Within r²SCAN-D4//ωB97X-D3(BJ), the gas-phase abstraction Ru(C2H5)Cp(CO)2 + OH → Ru(CH3CH)Cp(CO)2 + H2O (remark: the same calculation in ωB97M-V missed its lab check on transition metals' reaction enthalpies) is found to have an enthalpy change from reactants to products at 298 K of -96.0 kJ mol⁻¹. Within r²SCAN+rVV10//rev-vdW-DF2, H2 adsorbed on Mo(110) precovered with 8.0 O per nm² (1.12 nm² cell) (remark: the same calculation in rev-vdW-DF2 missed its lab check on clean surfaces; it may split as it lands; it binds differently on the clean surface) is found to have a ΔΔE_ads vs. clean surface (positive = weaker binding) of 0.41 eV. The reaction Ru(EtCp)2 → C14H17Ru* + H* (by C-H scission; Ru(EtCp)2 = bis(ethylcyclopentadienyl)ruthenium) at a full inhibitor layer of benzaldehyde (bound by benzaldehyde → C7H5O* + ½ H2; 2.5 per nm²), less one molecule per cell, on bare Ru(0001) (1.57 nm² cell, gas at 10 Pa) was studied in transition-state theory on optB88-vdW//r²SCAN+rVV10 (remark: not checked against measurements; with estimated vibrations), where its Arrhenius parameter E$_a$ for the rate constant from the adsorbed state at 250 °C equals 0.62 eV, its log10 of the surface reaction rate constant relative to the adsorbed state, k in s⁻¹, T = 250 °C equals 6.8, its log10 of the rate constant of the reverse reaction in s⁻¹ at 250 °C equals 8.7 and its lg of the reactive collision probability at the surface at 250 °C equals -0.1. Within RPBE on rescaled r²SCAN geometries, Br at a vacancy trap on the Si sublattice of TiSi$_2$ (#70) (Br with 5 Ti and 9 Si neighbors, incl. vacancy formation, μ_Br from HBr with H$_2$ released, μ_Si from pure Si) (remark: not checked against measurements) is found to have an energy of solution ΔE$_{sol}$ (ZPE not included) of 2.55 eV and a solution energy including r2SCAN zero-point energy of 2.56 eV. Within RPBE//r²SCAN+rVV10, a rearranged form of α-cristobalite SiO2(101) with NH2, after replacing 3.7 NH2 per nm² by Cl (1.63 nm² supercell) (remark: the surface is metastable, as it has a lower form) is found to have a change in the vacuum level from the unmodified surface, with potentials aligned deep in the slab of 1.68 eV. one Mo atom on free-standing pristine monolayer GaS (where it lands, in a periodic sheet of 64 atoms) was studied in HSE06+rVV10 on r²SCAN+rVV10 geometries, where its highest occupied level relative to vacuum on the atom side equals -4.21 eV and its lowest unoccupied eigenvalue aligned to the electrostatic vacuum potential on the atom's side equals -3.60 eV. A Zn atom (bonded to 5 O at 1.93 to 2.15 Å) in a-Ga-Zn-O (cation ratio Ga:Zn = 2:1) (melt-quench model no. 2, without defects) was studied in HSE06 on r²SCAN geometries (remark: such values missed their lab check; a learned potential made the glass), where its ⁶⁷Zn NQCC (C_Q) equals 26.0 MHz. P-for-Si substitution at the (011) twin boundary of MnP-structure NiSi (areal solute density 3.01 atoms/nm²) was studied in LAK + Landauer transport (remark: the same calculation in r2SCAN missed its lab check on pure metals' clean boundaries; may not be converged), where its increase in resistance-area product over the clean boundary equals 0.010 fΩ m², its specific resistance (resistance × area) equals 1.90 fΩ m², its mean electron reflection probability equals 51.5 % and its specific Landauer conductance (per unit area) equals 0.2715 ×10¹⁵ S/m². Within PBE0-D3(BJ)/SMD//B3LYP-D4, Si–Si bond rupture in aqueous medium with F⁻ as the etching species (silicon represented by the cluster Si(SiH$_3$)$_2$(OH)–SiH$_3$) (explicit solvation by 2 further H2O, 1 mol dm⁻³ etchant, by an associative mechanism) (remark: this method missed its lab check; in ωB97M-V/SMD it lies below a neighboring minimum, so is no barrier from that side) is found to have a relative Gibbs energy of the third transition state (hydrogen transfer, 25 °C, separated reactants = 0) of 42.8 kJ mol⁻¹. Within ωB97M-V/SMD//B3LYP-D4 with 12 explicit outer waters plus a DLPNO-CCSD(T) correction found without them, the formation of the [HfCl$_2$(OH)$_3$(H$_2$O)]⁻ anion by H⁺ release from aqueous [HfCl$_2$(OH)$_2$(H$_2$O)$_2$] (remark: the same calculation in ωB97M-V/SMD missed its lab check; the method's mean absolute error on like measurements is 1.9 log units) is found to have a pKa value at 25 °C of 4.6. EtSH adsorbed on Si(111), with one CH3 on each top Si atom (molecular adsorption, coverage 0.87 nm⁻²) was studied in r²SCAN+rVV10, where its shortest adsorbate-surface H···H contact (non-bonded) equals 2.30 angstrom. the ligand-exchange equilibrium [RuF3(OH)(H2O)2] + HF ⇌ [RuF4(H2O)2] + H2O in water was studied in LC-ωPBE-D3(BJ)/SMD//B3LYP-D4 with no outer waters (remark: not checked against measurements, and ωB97M-V/SMD's mean absolute error on binding constants is 8.1 log units), where its log_10 K (25 °C) equals 1.8.